DFT results

With vdW-DF-C09, we obtain for tetragonal Cd₄MgSTe₄ [I4̄m2] an energy of formation of -0.47 eV per atom.

With r²SCAN+rVV10, we obtain for trigonal NiIrRu₄ [P3m1] a density of states within about 0.2 eV of the Fermi level of 0.897 states/eV per atom.

With LDA+SOC, we obtain for hexagonal TiHfAsP [P6₃mc] a density of states within about 0.2 eV of the Fermi level of 0.308 states/eV per atom.

With DFT (r2SCAN), we obtain for Fr3RbAg4 [Pmmm] an energy of formation of 0.16 eV per atom.

With PET-OMat-S (machine-learned potential), we obtain for tetragonal BiZn₂I [P4/mmm] a lowest optical phonon at the zone centre (negative if imaginary) of -41.88 cm⁻¹.

With DFT-PBEsol, we obtain for tetragonal Al₂Ga₃P₂Sb₃ [I4̄m2] an elastic constant C33 of 94.98 GPa, an elastic constant C44 of 43.98 GPa, a Poisson's ratio (Hill average) of 0.262, a Vickers hardness (empirical estimate) of 5.358 GPa, a longitudinal speed of sound in a polycrystal of 4.915 km/s and a transverse speed of sound in a polycrystal of 2.790 km/s.

Calculations on Cd5Hg3S8 [P3m1] (P3m1 order with 38% unlike pairs) with DFT-PBEsol yield a volume of 25.0 Å³ per atom.

With PET-MAD-S 1.6+D3(BJ) (machine-learned potential), we obtain for tetragonal GaBN₂ [P4̄m2] an energy of formation of -0.72 eV per atom.

Calculations on Hg3ZnSTe3 [R3m] with DFT (r2SCAN) yield a density of 7.161 g/cm³, a mean distance to the nearest neighbour of 2.669 Å, a lattice constant a of 4.457 Å, a lattice constant c of 43.75 Å and a mean distance from the Hg site to its 4 nearest neighbours of 2.753 Å.

Calculations on orthorhombic PF₃ [Ama2] with TASK yield a calculated band gap of 7.44 eV.

With DFT (LDA), we obtain for Ga4P2AsSb [P3m1] (+3% biaxial strain in the (0001) plane) a calculated band gap of 0.00 eV.

Calculations on tetragonal HgCu₂Sc₃ [P4/mmm] with DFT (LDA) yield an energy of formation of -0.37 eV per atom.